Calculated properties

Calculations on the reaction Ru(EtCp)(NC4H4) → Ru(EtCp)* + NC4H4* (Ru(EtCp)(NC4H4) = (ethylcyclopentadienyl)(pyrrolyl)ruthenium) at a full inhibitor layer of (dimethylamino)trimethylsilane (bound by SiMe3(NMe2) → SiC5H14N* + ½ H2; 1.9 per nm²) on clean ruthenium (0001) surface (1.57 nm² cell) with r²SCAN+rVV10 (remark: the inhibitors move aside, over an unknown barrier) yield a reacting Ru-N distance at the transition state (shorter of two) of 2.12 Å, a reacting Ru-N distance at the transition state (longer of two) of 2.85 Å, a reacting Ru-C distance at the transition state (shortest of 4) of 3.02 Å, a reacting Ru-C distance at the transition state (longest of 4) of 4.21 Å and a reacting Ru-Ru distance at the transition state of 3.03 Å.